First-principles data

CdZnGe2P4 [I-4] | HSE06+D3 | ΔHf -0.18 eV per atom
C₂₉H₄ [P-1, No. 2] | HSE | computed Eg (direct) 0.20 eV
GaH₂P₃O₁₀·2H₂O [P2/c, No. 13] | HSE06+D3 | computed electronic band gap 7.51 eV
ordered SiTe₀.₅S₀.₅ [P1, No. 1] | r2SCAN+rVV10 | volume per atom 26.1 Å3/atom